Compound	Symmetry	Theory	Remark	Formation energy referenced to the P-4m2 phases of Na2MgZnAs2 and Na2MgZnSb2 [meV/atom]
Na4Mg2Zn2Sb3As	Fmm2	PBEsol	doubtful: the cell and its end members may not have kept one structure	2.335